* monoclinic HfO<sub>2</sub> (No. 14), lanthanum–carbon defect pair (La<sub>Hf</sub>–C<sub>O</sub>), minimum-energy configuration at every charge state: hybrid DFT (HSE06) (remark: it may have changed its form; not checked against measurements) strain-induced shift in formation energy under -2% in-plane biaxial strain on (001), q = -1, E<sub>F</sub> = E<sub>VBM</sub> 524 meV